formula, space group, system, theory, remark, result
Co7Ir5Rh2, #156, -, r2SCAN+SOC, -, density of states within about 0.4 eV of the Fermi energy 0.950 states/eV per atom; maximum local spin moment 2.095 μB; largest absolute orbital contribution to an atom's magnetic moment 0.106 μB
CsMgTlF4, I4mm, -, SevenNet-l3i5+D3(BJ) (machine-learned potential), -, cell volume per atom 18 Å³ per atom
V2Pt9Ag, P4/mmm, "Au substituting for Pt (site 1 of 4), 1 in 18", DFT-PBEsol, -, density of states within about 0.4 eV of the Fermi energy 0.916 states/eV per atom; spin polarization around the Fermi energy 26.38 %; maximum local spin moment 0.543 μB
AsBSi2, #122, -, DFT-PBEsol, without LO-TO splitting, ω_max(Γ) 743 cm-1